Formula & Symmetry & Functional & Calculated E_gap [eV] \\
\hline
TaMnCoAl & F-43m & HSE06 & 1.49 \\
C3H6BiN9O & P21/c, #14 & HSE06 & 3.63 \\
Ba2P6O17 & P21/c, #14 & HSE06 & 7.07 \\
Al3ZnMg & P21/m, #11 & r2SCAN & 0.00 \\
UCs4Ge8O20 & P21/c, #14 & r2SCAN+U & 1.52 \\
AgMg2WO6 & P1 & HSE06 & 1.37 \\
PuCuH2Cl8 & P-1, #2 & HSE06 & 2.73 \\
C12H12CdN12 & P-1 & HSE06 & 5.71 \\
YRuRhSi2 & I-4m2 & HSE06 & 0.00 \\
Ra2GeTe2Se2 & P21/m, #11 & r2SCAN+rVV10 & 1.24 \\
In2LaRbCl6 & R3, #146 & r2SCAN+rVV10 & 3.52 \\
petedunnite (CaZnSi2O6) & C2/c & HSE06 & 6.18 \\
Ru2LaSrO6 & Pmn21, #31 & HSE06 & 0.72 \\
PdHgRbCl5 & C2/c, #15 & r2SCAN+rVV10 & 0.96 \\
Cs2MnTe2 & Ibam & HSE06 & 3.16 \\
RuInF6 & R-3, #148 & HSE06 & 2.76 \\